Computed values

half-Heusler LuPdSb by PET-OMat-S (machine-learned potential) => volume 23.1 Å3/atom
HfNb<sub>2</sub>CN<sub>2</sub> (P-3m1) by PET-OMat-S (machine-learned potential) => formation energy -1.13 eV per atom